First-principles data

Crystal  System  Theory  Remark  Result
Ta(NH2)I* → Ta(NH)I* + H* on the N-terminated ε-TaN(10-11) surface  -  harmonic transition-state theory on rev-vdW-DF2  this method missed its lab check on barriers  log10 k_fwd (s⁻¹) at 200 °C 5.6; log10 k_fwd (s⁻¹) at 300 °C 6.9; log10 k_fwd (s⁻¹) at 400 °C 7.8; common logarithm of the rate constant of the back reaction in s⁻¹ per site, at 300 °C and unit coverages -2.6
BH3* dissociation to BH2* + H* on Cl/Mo(110) with 8.9 Cl atoms/nm²  1.12 nm² cell  harmonic transition-state theory on r²SCAN+rVV10//rev-vdW-DF2  the same calculation in rev-vdW-DF2 missed its lab check on clean surfaces' barriers; the layer rearranges into a higher form than its reference, and a lower one may exist  log10 k_fwd (s⁻¹) at 200 °C 9.4; log10 k_fwd (s⁻¹) at 300 °C 10.0; log10 k_fwd (s⁻¹) at 400 °C 10.5; common logarithm of the rate constant of the back reaction in s⁻¹ per site, at 300 °C and unit coverages 7.2
the reaction Zn(Me-amd)* → Zn* + Me-amd* on Ru(0001)  Me-amd: N,N'-dimethylacetamidinate  harmonic transition-state theory on rev-vdW-DF2  this method missed its lab check on barriers  log10 k_fwd (s⁻¹) at 200 °C 12.2; log10 k_fwd (s⁻¹) at 300 °C 12.3; log10 k_fwd (s⁻¹) at 400 °C 12.3; common logarithm of the rate constant of the back reaction in s⁻¹ per site, at 300 °C and unit coverages 8.1
elementary step AlH(CH3)2* + NiCl2* → AlH(CH3)2Cl* + NiCl* on Al/Ni-terminated NiAl(110)  -  harmonic transition-state theory on optB88-vdW//rev-vdW-DF2  the same calculation in rev-vdW-DF2 missed its lab check on barriers; only an estimate, as no saddle converged; further bonds break past the saddle  log10 of the forward rate constant in s⁻¹ at 200 °C, per site at unit coverages 1.4; log10 of the forward rate constant in s⁻¹ at 300 °C, per site at unit coverages 3.2; log10 of the forward rate constant in s⁻¹ at 400 °C, per site at unit coverages 4.5; common logarithm of the rate constant of the back reaction in s⁻¹ per site, at 300 °C and unit coverages 6.6
surface reaction CH3C(CH2)(CH3)NH2(ads) → CH3C(CH2)2NH2(ads) + H(ads) on the Mo/N-terminated (001) plane of β-Mo2N  -  harmonic transition-state theory on optB88-vdW//rev-vdW-DF2  the same calculation in rev-vdW-DF2 missed its lab check on barriers  log10 k_fwd (s⁻¹) at 200 °C 6.2; log10 k_fwd (s⁻¹) at 300 °C 7.3; log10 k_fwd (s⁻¹) at 400 °C 8.1; common logarithm of the rate constant of the back reaction in s⁻¹ per site, at 300 °C and unit coverages 4.0
fragmentation of adsorbed COOH into CO and OH adspecies on Si-terminated TaSi2(10-12)  -  harmonic transition-state theory on optB88-vdW//rev-vdW-DF2  the same calculation in rev-vdW-DF2 missed its lab check on barriers; the surface itself rearranges  log10 k_fwd (s⁻¹) at 200 °C 4.3; log10 k_fwd (s⁻¹) at 300 °C 5.8; log10 k_fwd (s⁻¹) at 400 °C 6.8; common logarithm of the rate constant of the back reaction in s⁻¹ per site, at 300 °C and unit coverages -4.0
elementary step SiClI2* → SiClI* + I* on the Ru/Si-terminated (110) surface of RuSi in the CsCl structure type  -  harmonic transition-state theory on r²SCAN+rVV10//rev-vdW-DF2  the same calculation in rev-vdW-DF2 missed its lab check on barriers  log10 k_fwd (s⁻¹) at 200 °C 7.4; log10 k_fwd (s⁻¹) at 300 °C 8.3; log10 k_fwd (s⁻¹) at 400 °C 8.9; common logarithm of the rate constant of the back reaction in s⁻¹ per site, at 300 °C and unit coverages 8.7
the reaction AlCl3* → AlCl2* + Cl* on Rh(211)  -  harmonic transition-state theory on r²SCAN+rVV10//rev-vdW-DF2  the same calculation in rev-vdW-DF2 missed its lab check on barriers; it probably has a faster way to split; the slab's lower magnetic state isn't used  log10 k_fwd (s⁻¹) at 200 °C 12.2; log10 k_fwd (s⁻¹) at 300 °C 12.3; log10 k_fwd (s⁻¹) at 400 °C 12.3; common logarithm of the rate constant of the back reaction in s⁻¹ per site, at 300 °C and unit coverages 8.0; log10 of the reactive uptake coefficient per gas-surface collision at T = 300 °C 0.0
the reaction CH3NH* → CH3* + NH* on Co/Si-terminated CoSi2(110)  -  harmonic transition-state theory on r²SCAN+rVV10//rev-vdW-DF2  the same calculation in rev-vdW-DF2 missed its lab check on barriers  log10 k_fwd (s⁻¹) at 200 °C -9.4; log10 k_fwd (s⁻¹) at 300 °C -5.4; log10 k_fwd (s⁻¹) at 400 °C -2.6; common logarithm of the rate constant of the back reaction in s⁻¹ per site, at 300 °C and unit coverages -9.5
the reaction BCl* → B* + Cl* on Cu(111)  -  harmonic transition-state theory on RPBE//rev-vdW-DF2  -  log10 k_fwd (s⁻¹) at 200 °C -7.2; log10 k_fwd (s⁻¹) at 300 °C -3.8; log10 k_fwd (s⁻¹) at 400 °C -1.3; common logarithm of the rate constant of the back reaction in s⁻¹ per site, at 300 °C and unit coverages 8.5
reaction Ti(N(CH3)2)2(HCl)(NH2)* → Ti(N(CH3)2)2(NH2)* + HCl* on N/Ti-terminated TiN(100)  -  harmonic transition-state theory on rev-vdW-DF2  this method missed its lab check on barriers; only an estimate, as no saddle converged; a reactant or product has no intact minimum; further bonds break past the saddle  log10 k_fwd (s⁻¹) at 200 °C 11.2; log10 k_fwd (s⁻¹) at 300 °C 11.6; log10 k_fwd (s⁻¹) at 400 °C 12.0
TiHCl3(ads) → TiCl3(ads) + H(ads) on Al-terminated γ-TiAl(110)  -  harmonic transition-state theory on r²SCAN+rVV10//rev-vdW-DF2  the same calculation in rev-vdW-DF2 missed its lab check on barriers; the slab's lower magnetic state isn't used  log10 k_fwd (s⁻¹) at 200 °C 7.9; log10 k_fwd (s⁻¹) at 300 °C 8.9; log10 k_fwd (s⁻¹) at 400 °C 9.7
H2(ads) → 2 H(ads) on Ir(111) with 16.5 preadsorbed Si atoms per nm²  1.03 nm² cell  harmonic transition-state theory on optB88-vdW//rev-vdW-DF2  the same calculation in rev-vdW-DF2 missed its lab check on clean surfaces' barriers; the surface itself rearranges; the layer has a lower arrangement that the search missed; the layer is metastable  log10 k_fwd (s⁻¹) at 200 °C 2.4; log10 k_fwd (s⁻¹) at 300 °C 3.7; log10 k_fwd (s⁻¹) at 400 °C 4.5
reaction Ti(CH3)2Cp2* → Ti(cyclo[CCHCHCHCH])(CH3)2(Cp)* + H* on Si-terminated TiSi(210) (axes b < c < a)  -  harmonic transition-state theory on rev-vdW-DF2  this method missed its lab check on barriers  log10 k_fwd (s⁻¹) at 200 °C 1.5; log10 k_fwd (s⁻¹) at 300 °C 3.5; log10 k_fwd (s⁻¹) at 400 °C 4.9; common logarithm of the rate constant of the back reaction in s⁻¹ per site, at 300 °C and unit coverages -1.6; log10 of the reactive uptake coefficient per gas-surface collision at T = 300 °C -5.2
the reaction SiHI3* → SiI3* + H* on Si-terminated C49-TiSi2(021) (axes a < c < b)  -  harmonic transition-state theory on optB88-vdW//rev-vdW-DF2  the same calculation in rev-vdW-DF2 missed its lab check on barriers  log10 k_fwd (s⁻¹) at 200 °C 11.8; log10 k_fwd (s⁻¹) at 300 °C 11.9; log10 k_fwd (s⁻¹) at 400 °C 12.0; log10 of the reactive uptake coefficient per gas-surface collision at T = 300 °C -0.1
the reaction cyclo[CH(SiCl2)CHCHCHCH]* → cyclo[CH(SiCl)CHCHCHCH]* + Cl* on Si-terminated hexagonal MoSi2(10-11)  -  harmonic transition-state theory on rev-vdW-DF2  this method missed its lab check on barriers  log10 k_fwd (s⁻¹) at 200 °C 11.3; log10 k_fwd (s⁻¹) at 300 °C 11.6; log10 k_fwd (s⁻¹) at 400 °C 11.7; common logarithm of the rate constant of the back reaction in s⁻¹ per site, at 300 °C and unit coverages 8.5
dissociation of Al(N(CH3)2)3Cl* into Al(N(CH3)2)2Cl* and N(CH3)2* on Al/Sc-terminated Al3Sc(111)  -  harmonic transition-state theory on rev-vdW-DF2  this method missed its lab check on barriers  log10 k_fwd (s⁻¹) at 200 °C 7.4; log10 k_fwd (s⁻¹) at 300 °C 8.5; log10 k_fwd (s⁻¹) at 400 °C 9.3; common logarithm of the rate constant of the back reaction in s⁻¹ per site, at 300 °C and unit coverages 6.0
Co(CH3C(O)CHC(CH2)O)(acac)* → Co(acac)* + CH3C(O)CHC(CH2)O* on the Co(0001) surface  acac: acetylacetonate  harmonic transition-state theory on rev-vdW-DF2  this method missed its lab check on barriers; no saddle, and the path may rise further  log10 k_fwd (s⁻¹) at 200 °C 6.0; log10 k_fwd (s⁻¹) at 300 °C 7.2; log10 k_fwd (s⁻¹) at 400 °C 8.1; common logarithm of the rate constant of the back reaction in s⁻¹ per site, at 300 °C and unit coverages 9.4
formation of Ta(CH3C(CH2)CH3)Br4* and H* from Ta(CH3CH(CH2)CH3)Br4* on the Al-terminated (110) facet of Al3Ta  -  harmonic transition-state theory on rev-vdW-DF2  this method missed its lab check on barriers; the barrier may be too low, as DFT didn't follow the whole path  log10 k_fwd (s⁻¹) at 200 °C 1.3; log10 k_fwd (s⁻¹) at 300 °C 3.6; log10 k_fwd (s⁻¹) at 400 °C 5.1; common logarithm of the rate constant of the back reaction in s⁻¹ per site, at 300 °C and unit coverages 6.7
Al(CH3CH(CH2)CH3)Cl* → AlCl* + CH3CH(CH2)CH3* on the Al/Rh-terminated RhAl(110) surface  -  harmonic transition-state theory on RPBE//rev-vdW-DF2  -  log10 k_fwd (s⁻¹) at 200 °C 4.9; log10 k_fwd (s⁻¹) at 300 °C 6.2; log10 k_fwd (s⁻¹) at 400 °C 7.0; common logarithm of the rate constant of the back reaction in s⁻¹ per site, at 300 °C and unit coverages 7.1
bond scission in adsorbed CHOH yielding COH* + H* on the Ni/Si termination of NiSi(010) (Miller indices for b < a < c)  -  harmonic transition-state theory on rev-vdW-DF2  this method missed its lab check on barriers  log10 k_fwd (s⁻¹) at 200 °C 4.7; log10 k_fwd (s⁻¹) at 300 °C 6.3; log10 k_fwd (s⁻¹) at 400 °C 7.5; common logarithm of the rate constant of the back reaction in s⁻¹ per site, at 300 °C and unit coverages 7.5
the reaction Al(iPr-amd)Cl* → Al(iPr-amd)* + Cl* on Al/Co-terminated CoAl(110)  iPr-amd: N,N'-diisopropylacetamidinate  harmonic transition-state theory on r²SCAN+rVV10//rev-vdW-DF2  the same calculation in rev-vdW-DF2 missed its lab check on barriers; the program warned about an electronic state; the slab's lower magnetic state isn't used  log10 k_fwd (s⁻¹) at 200 °C 11.4; log10 k_fwd (s⁻¹) at 300 °C 11.6; log10 k_fwd (s⁻¹) at 400 °C 11.8; common logarithm of the rate constant of the back reaction in s⁻¹ per site, at 300 °C and unit coverages 9.7